First-principles data

Co at an Al site of the [001] Σ5 (310) symmetric tilt grain boundary in θ-CuAl2, substitutional at an Al site 1.6 Å from the GB plane, one solute per 0.91 nm² by r²SCAN (remark: not checked against measurements) => bulk-to-segregation-site energy difference for the solute, substitutional in bulk CuAl2 as reference (negative = exothermic segregation) -0.11 eV
Si substituting for Al at the coincidence interface of Al-terminated θ-CuAl2(001) with TiN(001), 0.72 nm² of interface per solute atom, surface cell ratio 1:4, relative rotation 0°, residual TiN strain 0.3% / 0.3% by GGA-PBEsol (remark: not checked against measurements; an idealized interface, with no sites tried inside the TiN; the solute relaxes over 1 Å off that site) => E_seg,min (from a substitutional site in bulk CuAl2, negative if bound) 0.21 eV
S substituting for Al at the coincidence interface of Al-terminated θ-CuAl2(001) with O-terminated α-quartz SiO2(0001), substituting at the Al site of greatest compression, areal density one solute per 1.08 nm², 3:5 cell matching, rotation angle 15°, SiO2 in-plane strains of 3.5% and -0.4% by r²SCAN (remark: not checked against measurements; an idealized interface, with no sites tried inside the SiO2; the partner has distorted; the solute relaxes over 1 Å off that site) => bulk-to-segregation-site energy difference for the solute, substitutional in bulk CuAl2 as reference (negative = exothermic segregation) -0.86 eV
S substituting for Al at the coincidence interface of Al-terminated θ-CuAl2(001) with Ti(0001), one solute atom per 1.08 nm², matched at 3:15 surface cells, rotated by 15°, Ti strained by 0.1% and -3.6% by r²SCAN (remark: not checked against measurements; an idealized interface, with no sites tried inside the Ti; the partner has distorted; a lower, rearranged form isn't counted; the host has moments that may be an artifact; the interface was relaxed in a higher electronic state; the solute relaxes over 1 Å off that site) => E_seg,min (from a substitutional site in bulk CuAl2, negative if bound) -1.77 eV
Cl substituting for Cu at the coincidence interface of Al-terminated θ-CuAl2(001) with two sheets of graphene, 1.08 nm² per solute atom, 3:20 coincidence of surface unit cells, 15° in-plane rotation, strain in graphene of 3.5% and -0.4% by RPBE+D4 (remark: not checked against measurements; an idealized interface, with no sites tried inside the graphene; the solute relaxes over 1 Å off that site) => E_seg,min (from a substitutional site in bulk CuAl2, negative if bound) -2.81 eV
Al substituting for Cu at the metastable form of the coincidence interface of Al-terminated θ-CuAl2(001) with Ta-terminated WC-type TaN(0001), TaN strained 0.1% and -3.7% to fit a 3:15 surface-cell match at 15°, antisite density one per 1.08 nm² by RPBE (remark: not checked against measurements; an idealized interface, with no sites tried inside the TaN; the clean interface may be only metastable) => E_seg,min (from a substitutional site in bulk CuAl2, negative if bound) -0.91 eV